First-principles data

With RPBE ΔSCF on r²SCAN+rVV10 geometries, we obtain for a surface Ru atom (bonded to H and 9 Ru; level with the adsorbate-free surface's top heavy atom; one of 3 alike) beside the adsorbed product of the step aniline → NHPh* + H* (aniline dissociates at a bond to H) on clean Ru(0001) (surface coverage 0.99 nm⁻²) (remark: its lab check passed, but had no case like this; the product may have lower forms) a core-level Ru 3d5/2 binding energy (from the Fermi level, calibrated to one measured line) of 279.69 eV and a core-level Ru 3d5/2 binding-energy shift (relative to the substrate's own line) of -0.30 eV.